1. triclinic CsLiBe2I3Br3 (space group P1, No. 1): r2SCAN, static, by perturbation theory powder's static d 1.95 pm/V, static d for like polarisations in the best direction 3.92 pm/V
2. triclinic GeNb3O3Br8F (space group P1, No. 1): r2SCAN, static, by perturbation theory powder's static d 209.48 pm/V, largest static d for like polarisations 495.58 pm/V
3. monoclinic GeNb9O9Br20F (space group Cm, No. 8): r2SCAN, static, by perturbation theory powder's static d 44.34 pm/V, largest static d for like polarisations 101.62 pm/V
4. monoclinic Mg4Al2Te7 (space group Cc, No. 9): r2SCAN, static, by perturbation theory powder's static d 9.17 pm/V, static d for like polarisations in the best direction 18.64 pm/V
5. triclinic Li6Mg2Ta5Sb5O30 (space group P1, No. 1): r2SCAN, static, by perturbation theory powder's static d 1.24 pm/V, static d for like polarisations in the best direction 2.58 pm/V